Computed values

| Formula | Space group | Functional | Result |
|---|---|---|---|
| La10Ge3P3 | P-62m | r2SCAN | interband contribution to ε2 at 0.5 eV 51; interband contribution to ε2 at 0.75 eV 22; interband contribution to ε2 at 1 eV 16; interband contribution to ε2 at 1.25 eV 22; interband contribution to ε2 at 1.5 eV 21; interband contribution to ε2 at 2 eV 15 |
| Pd5AuAl3 | No. 193 | r2SCAN | interband contribution to ε2 at 3 eV 8.3; interband contribution to ε2 at 5 eV 5.6 |
| Li2PaPt2 | R-3m | r2SCAN | interband contribution to ε2 at 3 eV 13; interband contribution to ε2 at 5 eV 9.8 |
| Sc2Pd7Au3 | Fmmm | r2SCAN | interband contribution to ε2 at 3 eV 16; interband contribution to ε2 at 5 eV 6.4 |